{"compound": "Ga₂O(PO₄)", "space_group": "P-1, #2", "method": "r²SCAN", "elastic constant (C11) [GPa]": 247, "elastic constant (C12) [GPa]": 73.8, "elastic constant (C13) [GPa]": 90.6, "elastic constant (C22) [GPa]": 200, "elastic constant (C23) [GPa]": 60.0, "elastic constant (C33) [GPa]": 251}
{"compound": "Co2F5", "space_group": "Cc", "method": "r2SCAN+U", "elastic constant (C46) [GPa]": 1.5}